DFT results

| compound | space group | theory | calculated band gap [eV] |
|---|---|---|---|
| RbTl2UI6 | R3 | HSE | 2.98 |